Simulation summary

Calculations on Ti3VPd (space group Ima2) with DFT-r2SCAN yield a V–V nearest-neighbor distance of 2.35 angstrom, a shortest Ti–Pd distance of 2.45 angstrom and a Ti–Ti nearest-neighbor distance of 2.87 angstrom.
Calculations on RbCu2OsCl8 (space group P-1) with r2SCAN+U+rVV10 yield a shortest Cu–Cl distance of 2.25 angstrom, a shortest Os–Cl distance of 2.29 angstrom and a shortest Rb–Cl distance of 3.30 angstrom.
With DFT-r2SCAN, we obtain for Sr2BiMnS5 (space group Cmc21) a shortest Mn–S distance of 2.21 angstrom, a shortest Bi–S distance of 2.58 angstrom and a shortest Sr–S distance of 3.02 angstrom.
With DFT-r2SCAN, we obtain for BiZrSbO6 (space group P-31c) a shortest Sb–O distance of 1.99 angstrom, a shortest Zr–O distance of 2.10 angstrom and a shortest Bi–O distance of 2.40 angstrom.
Calculations on La₂Ni₄GaP₃ (space group P4̄m2) with DFT-r2SCAN yield a shortest Ni–P distance of 2.35 angstrom, a shortest Ni–Ga distance of 2.36 angstrom and a shortest La–P distance of 3.08 angstrom.
Calculations on TlMnScS₃ (space group Cmcm) with DFT-r2SCAN yield a shortest Mn–S distance of 2.33 angstrom, a shortest Sc–S distance of 2.61 angstrom and a shortest Tl–S distance of 3.22 angstrom.
Calculations on K2LiP (space group Cmcm) with r2SCAN+rVV10 yield a shortest Li–P distance of 2.39 angstrom and a K–K nearest-neighbor distance of 3.27 angstrom.
With DFT-r2SCAN, we obtain for NaBaNdGe₃O₉ (space group P2₁2₁2₁) a shortest Ge–O distance of 1.71 angstrom, a shortest Na–O distance of 2.33 angstrom, a shortest Nd–O distance of 2.35 angstrom and a shortest Ba–O distance of 2.70 angstrom.
With r2SCAN+rVV10, we obtain for Tl₃CeTe₃ (space group P2₁/m) a shortest Ce–Te distance of 3.15 angstrom and a shortest Tl–Te distance of 3.15 angstrom.
Calculations on Sc2ZrNiAg2Al3 (space group Amm2) with DFT-r2SCAN yield a shortest Ni–Al distance of 2.52 angstrom, a shortest Ag–Al distance of 2.68 angstrom, a shortest Sc–Ni distance of 2.69 angstrom and a shortest Zr–Ni distance of 2.69 angstrom.
Calculations on CaY₂Te₃ (space group Immm) with r2SCAN+rVV10 yield a shortest Y–Te distance of 3.07 angstrom and a shortest Ca–Te distance of 3.09 angstrom.
With DFT-r2SCAN, we obtain for Ti₁₂In₃Sb (space group Pmmm) a Ti–Ti nearest-neighbor distance of 2.60 angstrom, a shortest Ti–In distance of 2.92 angstrom and a shortest Ti–Sb distance of 2.92 angstrom.